First-principles data

the transition state of the gas-phase abstraction In(CH3)3 + CH3 → In(CH2)(CH3)2 + CH4, doublet path by ωB97X-D3(BJ) -> imaginary-mode wavenumber (magnitude) 1758 cm-1, Hirshfeld partial charge summed over the first reactant's atoms 0.01 e, integrated spin density on the atoms of reactant 1 0.48
first-order saddle point on the gas-phase ligand-exchange pathway from RhCl(CO)₂ + SiH(CH₃)₃ to RhH(CO)₂ + SiCl(CH₃)₃, singlet pathway, elementary step 2 of 2 by ωB97X-D3(BJ) -> imaginary-mode wavenumber (magnitude) 99 cm-1, length of the extra rhodium-silicon bond connecting the two reaction partners 2.61 angstrom, Rh-Si MBO (additional reactant–reactant bond) 0.44, Hirshfeld partial charge summed over the first reactant's atoms 0.00 e
transition state of the gas-phase ligand exchange Mo(CH2CHCH2)Cp(CO)2 + SiH2Cl2 → MoCpCl(CO)2 + SiH2ClCH2CHCH2, singlet pathway by ωB97X-D3(BJ) -> imaginary-mode wavenumber (magnitude) 127 cm-1, length of the extra carbon-chlorine bond connecting the two reaction partners 2.55 angstrom, C-Cl MBO (additional reactant–reactant bond) 0.19, Hirshfeld partial charge summed over the first reactant's atoms 0.42 e
[HfCl₄···SiF(OSiH₃)₃]‡ transition state on the gas-phase pathway to HfCl₃F + SiCl(OSiH₃)₃, singlet path; second reactant: a molecular model of a fluoride; surface modeled: silica by ωB97X-D3(BJ) (remark: another of the model's groups binds in the highest saddle, which may lie too low) -> imaginary-mode wavenumber (magnitude) 94 cm-1, length of the extra hafnium-oxygen bond connecting the two reaction partners 2.28 angstrom, Hf-O MBO (additional reactant–reactant bond) 0.33, Hirshfeld partial charge summed over the first reactant's atoms -0.04 e
activated complex of the insertion GeCl₄(g) + SiCl₂(g) → GeCl₃SiCl₃(g), singlet pathway by ωB97X-D3(BJ) -> imaginary-mode wavenumber (magnitude) 219 cm-1, Hirshfeld partial charge summed over the first reactant's atoms -0.05 e
transition state of the gas-phase oxidative addition Ru(tmm)(CO)2 + CH3CH2I → Ru(C2H5)(tmm)I(CO)2, singlet path; tmm: trimethylenemethane by ωB97X-D3(BJ) -> imaginary-mode wavenumber (magnitude) 410 cm-1, Hirshfeld partial charge summed over the first reactant's atoms -0.03 e
the transition state of the gas-phase reaction Zr(N(CH3)2)4 + cyclo[CH2SiH2CH2SiH2] → Zr(CH2SiH2CH2SiH2N(CH3)2)(N(CH3)2)3, singlet path; second reactant: a molecular model of a carbosilane ring of two Si; surface modeled: a low-k organosilicate by ωB97X-D3(BJ) (remark: another of the model's groups binds in the highest saddle, which may lie too low) -> imaginary-mode wavenumber (magnitude) 148 cm-1, length of the extra zirconium-silicon bond connecting the two reaction partners 2.85 angstrom, Zr-Si MBO (additional reactant–reactant bond) 0.23, length of the extra zirconium-hydrogen bond connecting the two reaction partners 2.32 angstrom, Zr-H MBO (additional reactant–reactant bond) 0.18, Hirshfeld partial charge summed over the first reactant's atoms 0.11 e
the transition state of the gas-phase protolysis IrCp(CO)2 + HCOOH → Ir(HCOO)(CO)2 + CpH, singlet path by ωB97X-D3(BJ) -> imaginary-mode wavenumber (magnitude) 1532 cm-1, Hirshfeld partial charge summed over the first reactant's atoms 0.03 e
transition state of the gas-phase oxidative addition IrCp + H2 → IrH2Cp, S = 1 pathway by ωB97X-D3(BJ) -> imaginary-mode wavenumber (magnitude) 74 cm-1, Hirshfeld partial charge summed over the first reactant's atoms 0.02 e, integrated spin density on the atoms of reactant 1 1.96
transition state of the gas-phase reaction Ru(C2H5)Cp(CO)2 + SiCl(OSiH3)3 → RuCpCl(CO)2 + Si(OSiH3)3(CH2CH3), singlet path, step 2 of 2; second reactant: a molecular model of a chloride; surface modeled: silica by ωB97X-D3(BJ) -> imaginary-mode wavenumber (magnitude) 98 cm-1, Hirshfeld partial charge summed over the first reactant's atoms 0.51 e
transition state of the gas-phase reaction HfI4 + Si(OH)3(Si(OH)3) → Hf(Si(OH)3)I3 + SiI(OH)3, singlet path; second reactant: a molecular model of an oxygen vacancy, which is an Si-Si bond; surface modeled: silica by ωB97X-D3(BJ) (remark: another of the model's groups binds in the highest saddle, which may lie too low) -> imaginary-mode wavenumber (magnitude) 123 cm-1, length of the shorter additional bond between the reactants (Hf-O) 2.22 angstrom, Mayer bond order of the shorter additional Hf-O bond between the two reactants 0.45, length of the longer additional bond between the reactants (Hf-O) 2.36 angstrom, Mayer bond order of the longer additional Hf-O bond between the two reactants 0.31, Hirshfeld partial charge summed over the first reactant's atoms -0.19 e
oxidative addition (OA) saddle point of the gas-phase reaction PtCl₂(CO)₂ + HCl → PtHCl₃(CO)₂, singlet pathway by ωB97X-D3(BJ) -> imaginary-mode wavenumber (magnitude) 883 cm-1, Hirshfeld partial charge summed over the first reactant's atoms 0.11 e
gas-phase protonolysis TS for IrF₆ + N₂H₄ → Ir(NH₂NH)F₅ + HF, quartet path by ωB97X-D3(BJ) -> imaginary-mode wavenumber (magnitude) 232 cm-1, Hirshfeld partial charge summed over the first reactant's atoms -0.43 e, integrated spin density on the atoms of reactant 1 2.06
the transition state of the gas-phase abstraction Ir(EtCp)(chd) + OH → Ir(cyclo[C(CHCH3)CHCHCHCH])(chd) + H2O, doublet path; chd: 1,3-cyclohexadiene by ωB97X-D3(BJ) -> imaginary-mode wavenumber (magnitude) 615 cm-1, Hirshfeld partial charge summed over the first reactant's atoms 0.12 e, integrated spin density on the atoms of reactant 1 0.32
transition state of the gas-phase silylation Mo(CH2CHCH2)Cp(CO)2 + SiH4 → Mo(CH2CHCH2)(SiH3)(CO)2 + CpH, singlet pathway by ωB97X-D3(BJ) -> imaginary-mode wavenumber (magnitude) 976 cm-1, length of the extra molybdenum-hydrogen bond connecting the two reaction partners 1.82 angstrom, Mo-H MBO (additional reactant–reactant bond) 0.40, Hirshfeld partial charge summed over the first reactant's atoms 0.13 e
the transition state of the gas-phase reaction HCl + SiF(OSiH3)3 → HF + SiCl(OSiH3)3, singlet path; second reactant: a molecular model of a fluoride; surface modeled: silica by ωB97X-D3(BJ) -> imaginary-mode wavenumber (magnitude) 262 cm-1, Hirshfeld partial charge summed over the first reactant's atoms 0.01 e
transition state of the gas-phase abstraction Ni(dmap)2 + H → Ni(CH3N(CH3)CH2C(CH3)O)(dmap) + H2, doublet path; dmap: 1-dimethylamino-2-propoxide by ωB97X-D3(BJ) -> imaginary-mode wavenumber (magnitude) 414 cm-1, Hirshfeld partial charge summed over the first reactant's atoms 0.03 e, integrated spin density on the atoms of reactant 1 0.27
the transition state of the gas-phase reaction HfI4 + cyclo[NHSiH2NHSiH2] → Hf(NHSiH2NHSiH2I)I3, singlet path; second reactant: a molecular model of a silazane ring of two Si; surface modeled: silicon nitride by ωB97X-D3(BJ) -> imaginary-mode wavenumber (magnitude) 110 cm-1, Hirshfeld partial charge summed over the first reactant's atoms -0.02 e
transition state of the gas-phase abstraction Rh(MeCp)(chd) + H → Rh(cyclo[C(CH2)CHCHCHCH])(chd) + H2, doublet path; chd: 1,3-cyclohexadiene by ωB97X-D3(BJ) -> imaginary-mode wavenumber (magnitude) 1448 cm-1, Hirshfeld partial charge summed over the first reactant's atoms 0.03 e, integrated spin density on the atoms of reactant 1 0.55
transition state of the gas-phase protolysis Ir(C2H4)2Cp + CH3OH → Ir(C2H4)2(CH3O) + CpH, singlet pathway by ωB97X-D3(BJ) -> imaginary-mode wavenumber (magnitude) 693 cm-1, Hirshfeld partial charge summed over the first reactant's atoms 0.05 e
TS for the gas-phase reaction of NH₃ with cyclo[NHSiH₂NHSiH₂] to give NH₂SiH₂NHSiH₂NH₂, singlet path; second reactant: a molecular model of a silazane ring of two Si; surface modeled: silicon nitride by ωB97X-D3(BJ) -> imaginary-mode wavenumber (magnitude) 1001 cm-1, Hirshfeld partial charge summed over the first reactant's atoms 0.23 e
gas-phase TS for MoF₆ + Si(NH₂)₄ → Mo(NHSi(NH₂)₃)F₅ + HF, singlet path; second reactant: a molecular model of an amino group; surface modeled: silicon nitride by ωB97X-D3(BJ) -> imaginary-mode wavenumber (magnitude) 349 cm-1, Hirshfeld partial charge summed over the first reactant's atoms -0.14 e
gas-phase protonolysis TS for Rh(CH₂CHCH₂)(CO)₂ + HCl → RhCl(CO)₂ + CH₃CHCH₂, singlet pathway by ωB97X-D3(BJ) -> imaginary-mode wavenumber (magnitude) 1132 cm-1, length of the extra rhodium-hydrogen bond connecting the two reaction partners 1.83 angstrom, Rh-H MBO (additional reactant–reactant bond) 0.21, Hirshfeld partial charge summed over the first reactant's atoms 0.27 e
the transition state of the gas-phase oxidative addition Ru(PhEt) + HI → RuH(PhEt)I, triplet path; PhEt: ethylbenzene by ωB97X-D3(BJ) -> imaginary-mode wavenumber (magnitude) 581 cm-1, Hirshfeld partial charge summed over the first reactant's atoms -0.12 e, integrated spin density on the atoms of reactant 1 1.80
transition state of the gas-phase reaction MoO2Br2 + SiH3OH → MoO(OSiH3)(OH)Br2, singlet path; second reactant: a molecular model of a lone silanol, in its smallest model; surface modeled: silica by ωB97X-D3(BJ) -> imaginary-mode wavenumber (magnitude) 1414 cm-1, Hirshfeld partial charge summed over the first reactant's atoms 0.05 e
transition state of the gas-phase abstraction Pt(MeCp)(CH3)3 + H → Pt(cyclo[C(CH2)CHCHCHCH])(CH3)3 + H2, via the spin-doublet route by ωB97X-D3(BJ) -> imaginary-mode wavenumber (magnitude) 1534 cm-1, Hirshfeld partial charge summed over the first reactant's atoms 0.03 e, integrated spin density on the atoms of reactant 1 0.55
the transition state of the gas-phase silylation GeH4 + Si2H6 → GeH3SiH3 + SiH4, singlet path by ωB97X-D3(BJ) -> imaginary-mode wavenumber (magnitude) 695 cm-1, length of the extra germanium-silicon bond connecting the two reaction partners 2.71 angstrom, Ge-Si MBO (additional reactant–reactant bond) 0.39, Hirshfeld partial charge summed over the first reactant's atoms 0.15 e
transition state of the gas-phase silylation Ir(acac)(CO)2 + SiH4 → Ir(SiH3)(CO)2 + Hacac, singlet path, step 1 of 2; Hacac: acetylacetone (enol), acac: acetylacetonate by ωB97X-D3(BJ) -> imaginary-mode wavenumber (magnitude) 189 cm-1, length of the extra iridium-hydrogen bond connecting the two reaction partners 1.88 angstrom, Ir-H MBO (additional reactant–reactant bond) 0.24, Hirshfeld partial charge summed over the first reactant's atoms 0.03 e
MoO₂Cl₂ + HCl → MoO(OH)Cl₃ addition transition state in the gas phase, singlet pathway by ωB97X-D3(BJ) -> imaginary-mode wavenumber (magnitude) 918 cm-1, Hirshfeld partial charge summed over the first reactant's atoms 0.17 e
transition state on the gas-phase abstraction pathway from ReF₆ + H to ReF₅ + HF, S = 1 pathway by ωB97X-D3(BJ) -> imaginary-mode wavenumber (magnitude) 1435 cm-1, length of the extra rhenium-hydrogen bond connecting the two reaction partners 2.92 angstrom, Re-H MBO (additional reactant–reactant bond) 0.18, Hirshfeld partial charge summed over the first reactant's atoms -0.10 e, integrated spin density on the atoms of reactant 1 1.32
transition state of the gas-phase silylation RuCp2 + SiH4 → Ru(SiH3)Cp + CpH, singlet pathway, elementary step 2 of 2 by ωB97X-D3(BJ) -> imaginary-mode wavenumber (magnitude) 770 cm-1, length of the extra ruthenium-hydrogen bond connecting the two reaction partners 1.64 angstrom, Ru-H MBO (additional reactant–reactant bond) 0.51, Hirshfeld partial charge summed over the first reactant's atoms 0.21 e
the transition state of the gas-phase protolysis TaCl5 + HCOOH → Ta(HCOO)Cl4 + HCl, singlet path by ωB97X-D3(BJ) -> imaginary-mode wavenumber (magnitude) 177 cm-1, Hirshfeld partial charge summed over the first reactant's atoms 0.04 e